DFT results

ωB97M-V/SMD//B3LYP-D4 with no outer waters predicts that [Co(C2H4NO2)2(H2O)2] in aqueous solution (octahedral, quartet, ligand bound by 2 amine N and 2 carboxyl O; ligand, in any protonation state: glycinate) has a Co partial atomic charge (IAO) of 1.38 e, a mean intrinsic atomic orbital charge per glycinate ligand of -0.76 e, a ⟨q_IAO⟩ of the H₂O ligands of 0.08 e, a q_IAO(most positive H) of 0.429 e and a Co spin population of 2.77.